DFT results

We ran hybrid DFT (HSE06) on MgAl$_2$Te$_4$ (space group P-42m) and found that its computed lowest direct band-gap energy E$_{dir}$ is 2.344 eV.